Within r²SCAN+rVV10, NaCl-type SrSe is found to have a gap slope with pressure of -44.7 meV/GPa, a calculated gap slope with log volume of 2.09 eV, a calculated least direct gap slope with log volume of 1.78 eV and a hydrostatic bulk modulus of 46.7 GPa. Measurements on it find a bulk modulus of 45 GPa.

Within r²SCAN+rVV10, triclinic C20H8CoN6S8 in P-1 is found to have a gap slope with pressure of 69.2 meV/GPa, a calculated gap slope with log volume of -0.80 eV, a calculated least direct gap slope with log volume of -0.76 eV and a hydrostatic bulk modulus of 11.6 GPa.

Within r²SCAN+rVV10, CH7CuN9 in C2/c is found to have a gap slope with pressure of -72.4 meV/GPa, a calculated gap slope with log volume of 1.72 eV, a calculated least direct gap slope with log volume of 1.46 eV, a log moment slope with log volume of 0.03 and a hydrostatic bulk modulus of 23.7 GPa.

monoclinic Ba3NF3 in P21/m was studied in r²SCAN, where its gap slope with pressure equals -22.6 meV/GPa, its calculated gap slope with log volume equals 1.05 eV, its calculated least direct gap slope with log volume equals 1.13 eV and its hydrostatic bulk modulus equals 46.4 GPa.